At the r2SCAN level, a Zn atom (bonded to 4 O; 2.82 Å from the defect) at an O vacancy (charge +2; the missing O was bonded to 3 In; nearest metals In at 2.2 Å, In at 2.5 Å, Ga at 2.7 Å, Zn at 2.7 Å and Zn at 2.8 Å) in amorphous In-Ga-Zn oxide (In:Ga:Zn = 2:1:1) (remark: such values missed their lab check; a learned potential made the glass; includes a lasting rearrangement of the glass) shows a ⁶⁷Zn quadrupolar coupling constant C_Q of 25.3 MHz and an EFG asymmetry parameter η of 0.09.
At the r2SCAN-D4//ωB97X-D3(BJ) level, Ti(SiH3)4(g) dissociating to Ti(SiH3)3(g) and SiH3(g) (remark: not checked against measurements) shows a BDE at 0 K of 1.77 eV.